First-principles data

When a rhodium-for-indium substitution in CsCl-type PdIn (25% Rh) is calculated with r²SCAN+rVV10, the near-Fermi-level density of states (DOS, window half-width ≈ 0.4 eV) is 0.619 states/eV per atom.
We ran r2SCAN on Pb3CdSnS5 (space group R3m) (remark: doubtful) and found that its CBM effective mass is 0.19 m0.
When a (0 1 0)-oriented surface of SrCaO4 (space group C2/m, #12) (4.7 Å film) is calculated with HSE06, the surface energy is 0.60 J/m².
When CsNaCuP (space group P2_1/m, #11) is calculated with WC, the CBM effective mass is 0.22 m0.